Within binary-encounter-Bethe (BEB) theory on Hartree-Fock orbitals with an ωB97M-V threshold, gaseous MoMeCl4 (name: tetrachloro(methyl)molybdenum) (remark: not checked against measurements; Hartree-Fock's electronic state may differ from DFT's) is found to have a total electron-impact ionization cross section at 70 eV of 18.7 Å², a total electron-impact ionization cross section at 100 eV of 18.1 Å², a total electron-impact ionization cross section at 200 eV of 14.3 Å², a total electron-impact ionization cross section at 500 eV of 8.34 Å² and a total electron-impact ionization cross section at 1000 eV of 5.03 Å².

Within binary-encounter-Bethe (BEB) theory on Hartree-Fock orbitals with an ωB97M-V threshold, gaseous RuH4 (name: ruthenium tetrahydride) (remark: not checked against measurements; Hartree-Fock's electronic state may differ from DFT's) is found to have a total electron-impact ionization cross section at 70 eV of 8.57 Å², a total electron-impact ionization cross section at 100 eV of 8.24 Å², a total electron-impact ionization cross section at 200 eV of 6.53 Å², a total electron-impact ionization cross section at 500 eV of 3.85 Å² and a total electron-impact ionization cross section at 1000 eV of 2.34 Å².

Within binary-encounter-Bethe (BEB) theory on Hartree-Fock orbitals with an ωB97M-V threshold, gaseous HfCp2(OMe)2 (name: bis(cyclopentadienyl)dimethoxohafnium) (remark: not checked against measurements; Hartree-Fock's electronic state may differ from DFT's) is found to have a total electron-impact ionization cross section at 70 eV of 33.4 Å², a total electron-impact ionization cross section at 100 eV of 32.9 Å², a total electron-impact ionization cross section at 200 eV of 26.5 Å², a total electron-impact ionization cross section at 500 eV of 15.7 Å² and a total electron-impact ionization cross section at 1000 eV of 9.57 Å².

Within binary-encounter-Bethe (BEB) theory on Hartree-Fock orbitals with an ωB97M-V threshold, gaseous InH2(SMe) (name: dihydrido(methanethiolato)indium) (remark: not checked against measurements) is found to have a total electron-impact ionization cross section at 70 eV of 11.6 Å², a total electron-impact ionization cross section at 100 eV of 11.1 Å², a total electron-impact ionization cross section at 200 eV of 8.67 Å², a total electron-impact ionization cross section at 500 eV of 5.12 Å² and a total electron-impact ionization cross section at 1000 eV of 3.13 Å².

gaseous Sn(NH2)2 (name: diamidotin) was studied in binary-encounter-Bethe (BEB) theory on Hartree-Fock orbitals with an ωB97M-V threshold (remark: not checked against measurements), where its total electron-impact ionization cross section at 70 eV equals 9.39 Å², its total electron-impact ionization cross section at 100 eV equals 8.93 Å², its total electron-impact ionization cross section at 200 eV equals 6.88 Å², its total electron-impact ionization cross section at 500 eV equals 3.96 Å² and its total electron-impact ionization cross section at 1000 eV equals 2.38 Å².

gaseous AlCl2(OPh) (name: dichloro(phenoxo)aluminium) was studied in binary-encounter-Bethe (BEB) theory on Hartree-Fock orbitals with an ωB97M-V threshold (remark: not checked against measurements), where its total electron-impact ionization cross section at 70 eV equals 21.4 Å², its total electron-impact ionization cross section at 100 eV equals 20.9 Å², its total electron-impact ionization cross section at 200 eV equals 16.6 Å², its total electron-impact ionization cross section at 500 eV equals 9.74 Å² and its total electron-impact ionization cross section at 1000 eV equals 5.90 Å².

Within binary-encounter-Bethe (BEB) theory on Hartree-Fock orbitals with an ωB97M-V threshold, gaseous InH2(tBu) (name: (tert-butyl)dihydridoindium) (remark: not checked against measurements) is found to have a total electron-impact ionization cross section at 70 eV of 15.7 Å², a total electron-impact ionization cross section at 100 eV of 15.2 Å², a total electron-impact ionization cross section at 200 eV of 12.2 Å², a total electron-impact ionization cross section at 500 eV of 7.23 Å² and a total electron-impact ionization cross section at 1000 eV of 4.42 Å².

Within binary-encounter-Bethe (BEB) theory on Hartree-Fock orbitals with an ωB97M-V threshold, gaseous nHexNH2 (name: hexylamine) (remark: not checked against measurements) is found to have a total electron-impact ionization cross section at 70 eV of 18.3 Å², a total electron-impact ionization cross section at 100 eV of 17.9 Å², a total electron-impact ionization cross section at 200 eV of 14.3 Å², a total electron-impact ionization cross section at 500 eV of 8.38 Å² and a total electron-impact ionization cross section at 1000 eV of 5.08 Å².